PET-MAD-S 1.6 (machine-learned potential) predicts that Nb3WO8 (P2/m) has a bulk modulus B0 of 234 GPa. PBE+D4 gives NaSrIn3P4 (P-43m) an elastic stiffness c44 of 9.36 GPa, a Hill-averaged Poisson ratio of 0.386, a longitudinal wave velocity of the polycrystalline aggregate of 4.043 km/s, a transverse elastic wave velocity in the polycrystal of 1.740 km/s and a Debye temperature derived from elastic moduli of 193.4 K. DFT-r2SCAN gives Co5Ni2SiGe3 (P-6m2) (P = 3 GPa) a net magnetic moment μ of 0.40 μB/atom. DFT-PBEsol gives CdMg4S5 (P3m1) an electron effective mass of 0.29 m_e. DFT (LDA) gives CdIn2GeO6 (P-6m2) (on the lattice of CuIn2GeO6) a density of states N(E) averaged over approximately EF ± 0.2 eV of 0.076 states/eV per atom. AM05 gives TiTaN2 (P4/mmm) (+3% biaxial strain in the (001) plane, other dimensions held) a density of states N(E) averaged over approximately EF ± 0.2 eV of 0.468 states/eV per atom, an E_strain of 41.64 meV per atom and a direction-averaged in-plane stress σip (positive for tension) of 21.17 GPa. DFT-PBEsol predicts that Ni2GeSi (Pmc21) has a volume per atom of 12.5 Å^3/atom. LAK predicts that AlTaO4 (Cmmm) has a calculated lowest direct band-gap energy E_dir of 2.491 eV. DFT-HSE06 predicts that a sheet of SnSSe (on the lattice of PtSSe) has a calculated lowest direct band-gap energy E_dir of 2.174 eV. SCAN gives La3Rh2 (R-3) a density of states N(E) averaged over approximately EF ± 0.4 eV of 0.769 states/eV per atom. DFT (LDA) predicts that MoReS4 (P-6m2) (remark: doubtful: it includes the strain energy of another functional's geometry) has an E_form of -0.76 eV atom⁻¹. DFT-PBEsol predicts that CaF2-type CoSi2 (+1.2% uniaxial deformation along [111]) (remark: without LO-TO splitting) has a highest-frequency Γ mode without LO–TO splitting of 344 cm-1.